DFT results

CuFe2GaTe4 (space group I-42m); UppASD on a fit to orders in HSE06; Néel temperature TN adopted in atomistic spin dynamics (ASD) 326 K; line width Δν of the topmost magnon mode at 300 K 3.3 THz